When As on N's site next to Li on Ga's site in wurtzite GaN [P63mc] (charge +1, spin 1/2, about C1 symmetry, nucleus: Ga with 4 N at 1.90 to 1.97 Å, 3.22 Å from the atom with the most spin) is calculated with PBEsol on HSE06 geometries (remark: a lower, rearranged state exists; the isotropic part lacks core polarization), the isotropic ⁶⁹Ga hyperfine coupling a is -20.5 MHz and the axial ⁶⁹Ga hyperfine coupling b (A∥ = a + 2b) is -0.56 MHz.

When the Li$_{Ga}$–Fe$_{Ga}$ pair in beta-Ga$_{2}$O$_{3}$ (charge -1, spin 2, on the Ga site with 4 O at a mean 1.84 Å and the Ga site with 6 O at a mean 2.00 Å, about C1 symmetry, nucleus: Ga with 6 O at 1.93 to 2.07 Å, 3.03 Å from the atom with the most spin) is calculated with DFT-HSE06 (remark: the isotropic part lacks core polarization), the isotropic ⁶⁹Ga hyperfine coupling a is 14.3 MHz and the axial ⁶⁹Ga hyperfine coupling b (A∥ = a + 2b) is 1.38 MHz.